Simulation summary

r2SCAN meta-GGA predicts that hexagonal Ag₃Cu₂Y (P6/mmm) has a theoretical density of 8.23 g/cm3, a decomposition energy (negative if stable) of 133 meV/atom and a D(EF) of 0.51 per eV per atom.

r2SCAN+rVV10 gives rhombohedral ZnK₄As₂ (R3̄m) a theoretical density of 2.47 g/cm3, a decomposition energy (negative if stable) of -50 meV/atom and a cohesive energy (E_coh) of 2.21 eV/atom.

r2SCAN meta-GGA gives WO3 (Cc) a theoretical density of 5.70 g/cm3 and a cohesive energy (E_coh) of 6.41 eV/atom. Measurements on WO3 (P21/c) find a density of 7.16 g/cm³ (crystalline, approximate) and a cohesive energy of 2439.8 kJ/mol (atomisation enthalpy at 298 K).

r2SCAN meta-GGA predicts that Rb2Te3 (Pnma) has a theoretical density of 4.39 g/cm3, a decomposition energy (negative if stable) of -28 meV/atom and a cohesive energy (E_coh) of 2.54 eV/atom.

r2SCAN+rVV10 predicts that AlTi₂N MAX phase has a theoretical density of 4.37 g/cm3, a cohesive energy (E_coh) of 5.92 eV/atom and a D(EF) of 0.463 per eV per atom. In the lab, it shows a density of 4.3 g/cm³ (H phase, from X-ray lattice parameters).

r2SCAN+rVV10 predicts that tetragonal Al₈Ag₄Cu (I4mm) has a theoretical density of 5.78 g/cm3, a decomposition energy (negative if stable) of 41 meV/atom, a cohesive energy (E_coh) of 3.63 eV/atom and a D(EF) of 0.31 per eV per atom.

r2SCAN+rVV10 predicts that trigonal Cs₂PuCl₆ (dicesium hexachloroplutonate) (P3̄m1) has a theoretical density of 4.24 g/cm3, a decomposition energy (negative if stable) of -114 meV/atom and a cohesive energy (E_coh) of 3.81 eV/atom.

r2SCAN meta-GGA predicts that MgZn3Ti2O8 (C2/m) has a theoretical density of 4.92 g/cm3, a decomposition energy (negative if stable) of 20 meV/atom and a cohesive energy (E_coh) of 5.29 eV/atom.